Calculated properties

Compound  System  Method  Remark  Segregation energy from the same sort of site in bulk CoSi2 (negative if bound) (most stable site) [eV]
Ru substituting for Co at the Σ5 (310)[001] symmetric tilt grain boundary in fluorite CoSi2  1.12 solute atoms per nm²  RPBE  not checked against measurements; a lower structure may exist  -1.14